We ran r2SCAN on interstitially incorporated Y in amorphous La₂O₃ (in the +3 charge state, mean over the most stable site of each cell) (remark: a learned potential made the glass) and found that its Y Bader charge is 2.20 e and its M_tot is 0.0 Bohr magnetons.

When yttrium at the niobium position in niobium boride NbB₂ [No. 191] is calculated with r2SCAN, the net Bader charge of yttrium is 1.52 e, the Y magnetic moment is 0 Bohr magnetons, the V_rel is 6.2 Å3, the d_min(Y-B) is 2.49 Å and the d_min(Y-Nb) is 3.12 Å.

We ran r2SCAN on vacancy-mediated yttrium diffusion in Rh [No. 225] (substitutional on the Rh site, paired with V_Rh) and found that its Bader atomic charge of yttrium in the transition-state configuration is 1.62 e, its magnetic moment of Y at the transition state is 0 Bohr magnetons, its relaxation volume at the saddle point is 7.4 Å3 and its closest Y-Rh contact in the saddle-point configuration is 2.67 Å.

When a zirconium–germanium defect pair (Zr(Y)–Ge(Y)) in bixbyite Y₂O₃ (q = 0, Y sites with Y–O = 2.28 Å (×6) and Y–O = 2.25–2.33 Å (×6), respectively) is calculated with r2SCAN, the net Bader charge of one yttrium atom located 3.4 Å from the centre of the defect is 2.20 e, the net Bader charge of one oxygen atom located 3.4 Å from the centre of the defect is -1.45 e, the net Bader charge of one oxygen atom located 3.6 Å from the centre of the defect is -1.42 e, the net Bader charge of one oxygen atom located 3.7 Å from the centre of the defect is -1.43 e, the net Bader charge of one oxygen atom located 3.9 Å from the centre of the defect is -1.45 e and the net Bader charge of one yttrium atom located 4.4 Å from the centre of the defect is 2.20 e.